Computed values

| Compound | Space group | Case | Functional | Remark | Result |
|---|---|---|---|---|---|
| InGaZnO4 | P2/m | Mn at the Ga position, Ga and Zn ordered in rows, charge +1, spin 3/2, about Cs symmetry, nucleus: In with 6 O at 2.13 to 2.26 Å, 3.62 Å from the atom with the most spin, mean of 2 alike | r²SCAN on HSE06 geometries | the sign means little, as η is near 1 | quadrupole coupling eQVzz/h of ¹¹⁵In -155 MHz |
| TiCl4 on Mo(110) with one threefold-hollow O per two surface Mo atoms in a (2×1) arrangement | - | coverage 0.89 per nm², reacted: split into TiCl2 (on Mo and O) and 2 × Cl (on Mo), 2 Ti-Cl bonds opened | r²SCAN+rVV10 | not checked against measurements; other products may be lower | reactive adsorption energy from the gas (negative if exothermic) -3.24 eV |